Computed values

formula & symmetry & system & functional & remark & result \\
\hline
rhombohedral NaSmSe2(11-20) slab & R-3m, rhombohedral & 4.2 Å film & r2SCAN & - & theoretical energy band gap 0.58 eV \\
hexagonal CaPt3Al2 & P6/mmm, hexagonal & neutral interstitial Ca (Ca_i), 36-atom cell, from the pure elements & BEEF-vdW & doubtful: it includes the strain energy of another functional's geometry & formation energy E_f 0.80 eV \\
FeCo2B & - & (010) surface slab, about 10 Å thick & HSEsol & - & density of states within about 0.2 eV of the Fermi energy 0.190 states/eV per atom; degree of spin polarisation around E_F 17.73 %; highest spin moment of any atom 3.096 μB \\
triclinic Ge13SiC2 & P1, triclinic & Sb at the Ge position (Sb_Ge) (site 2 of 13), 1 in 26 & HSE06 & - & theoretical E_LUMO − E_HOMO 0.000 eV \\